PtTiO4 (space group Cmmm), temperature: 300; r²SCAN+U; lattice thermal conductivity along c at 300 K by the Boltzmann equation in r2SCAN+U 48.72 W/(m K)